Calculated properties

neutral Ge atom interacting with a neutral Sn atom in vacuum, lowest-energy state found, with respect to the isolated atoms by scalar-relativistic PBE0 (remark: not checked against measurements) -> interaction energy (1.3 Å apart) 43.43 eV, interaction energy (1.4 Å apart) 27.69 eV, interaction energy (1.5 Å apart) 17.44 eV, interaction energy (1.6 Å apart) 10.65 eV, interaction energy (1.8 Å apart) 3.137 eV, interaction energy (2 Å apart) -0.274 eV
neutral Be atom interacting with a neutral Nb atom in vacuum, lowest-energy state found, with respect to the isolated atoms by scalar-relativistic LDA (remark: not checked against measurements) -> interaction energy (0.1 Å apart) 11185.4 eV, interaction energy (0.125 Å apart) 7709.1 eV, interaction energy (0.15 Å apart) 5569.1 eV, interaction energy (0.2 Å apart) 3241.4 eV, interaction energy (0.25 Å apart) 2101.6 eV, interaction energy (0.3 Å apart) 1439.9 eV
neutral Rh atom interacting with a neutral Hf atom in vacuum, lowest-energy state found, with respect to the isolated atoms by scalar-relativistic Hartree-Fock (remark: not checked against measurements; lacks spin-orbit coupling, which matters here) -> interaction energy (1.8 Å apart) 2.751 eV, interaction energy (2 Å apart) 0.934 eV
an isolated pair of neutral Sc and Ni atoms, lowest electronic state found, relative to the separate atoms by scalar-relativistic PBE0 (remark: not checked against measurements) -> interaction energy (0.5 Å apart) 1069.9 eV, interaction energy (0.6 Å apart) 545.9 eV, interaction energy (0.7 Å apart) 294.3 eV, interaction energy (0.8 Å apart) 168.3 eV, interaction energy (0.9 Å apart) 100.1 eV, interaction energy (1 Å apart) 59.90 eV
an isolated pair of neutral Li and Bi atoms, lowest electronic state found, relative to the separate atoms by scalar-relativistic ωB97M-V (remark: not checked against measurements; lacks spin-orbit coupling, which matters here) -> interaction energy (1.3 Å apart) 13.26 eV, interaction energy (1.4 Å apart) 9.208 eV, interaction energy (1.5 Å apart) 6.453 eV, interaction energy (1.6 Å apart) 4.560 eV, interaction energy (1.8 Å apart) 1.717 eV, interaction energy (2 Å apart) 0.060 eV
neutral Ar atom interacting with a neutral Au atom in vacuum, lowest-energy state found, with respect to the isolated atoms by scalar-relativistic Hartree-Fock (remark: not checked against measurements) -> interaction energy (2.2 Å apart) 1.744 eV, interaction energy (2.4 Å apart) 1.014 eV, interaction energy (2.6 Å apart) 0.611 eV, interaction energy (2.8 Å apart) 0.374 eV, interaction energy (3 Å apart) 0.229 eV
neutral Ne atom interacting with a neutral Ba atom in vacuum, lowest-energy state found, with respect to the isolated atoms by scalar-relativistic LDA (remark: not checked against measurements) -> interaction energy (3.25 Å apart) 0.002 eV, interaction energy (3.5 Å apart) -0.013 eV
an isolated pair of neutral Co and Ni atoms, lowest electronic state found, relative to the separate atoms by scalar-relativistic MP2 (remark: not checked against measurements; less sure, as one determinant describes the pair poorly) -> interaction energy (1 Å apart) 68.36 eV, interaction energy (1.6 Å apart) 0.756 eV
neutral Fe atom interacting with a neutral Ga atom in vacuum, lowest-energy state found, with respect to the isolated atoms by scalar-relativistic LDA (remark: not checked against measurements) -> interaction energy (0.6 Å apart) 673.3 eV, interaction energy (0.7 Å apart) 396.2 eV, interaction energy (0.8 Å apart) 241.3 eV, interaction energy (0.9 Å apart) 146.6 eV, interaction energy (1 Å apart) 89.03 eV, interaction energy (1.1 Å apart) 54.48 eV
neutral B atom interacting with a neutral Au atom in vacuum, lowest-energy state found, with respect to the isolated atoms by scalar-relativistic PBE0 (remark: not checked against measurements) -> interaction energy (0.2 Å apart) 6267.5 eV, interaction energy (0.25 Å apart) 3860.3 eV, interaction energy (0.3 Å apart) 2537.2 eV, interaction energy (0.35 Å apart) 1722.7 eV, interaction energy (0.4 Å apart) 1200.8 eV, interaction energy (0.45 Å apart) 860.5 eV
neutral Ni atom interacting with a neutral Ge atom in vacuum, lowest-energy state found, with respect to the isolated atoms by scalar-relativistic Hartree-Fock (remark: not checked against measurements) -> interaction energy (0.25 Å apart) 9279.0 eV, interaction energy (0.3 Å apart) 6062.8 eV, interaction energy (0.35 Å apart) 4103.0 eV, interaction energy (0.4 Å apart) 2760.0 eV, interaction energy (0.45 Å apart) 1918.8 eV, interaction energy (0.5 Å apart) 1380.8 eV
neutral Ar atom interacting with a neutral V atom in vacuum, lowest-energy state found, with respect to the isolated atoms by scalar-relativistic ωB97M-V (remark: not checked against measurements) -> interaction energy (1.1 Å apart) 54.27 eV, interaction energy (1.2 Å apart) 37.09 eV, interaction energy (1.3 Å apart) 25.58 eV, interaction energy (1.4 Å apart) 17.60 eV, interaction energy (1.5 Å apart) 11.97 eV, interaction energy (1.6 Å apart) 8.057 eV